First-principles data

* α-quartz SiO2(0001) with 9.7 geminal SiOH/nm², band of the symmetric Si-O stretch of OH bonded to Si (2 modes per cell) at the reacting site before the step O-H* + HfCl4 → O-HfCl3* + HCl, in-plane cell area of 1.4 nm²: PBEsol (remark: not checked against measurements; less sure, as it couples to atoms that were held; rough, from few k-points) infrared intensity per cell, sum of the two in-plane polarizations 170 km/mol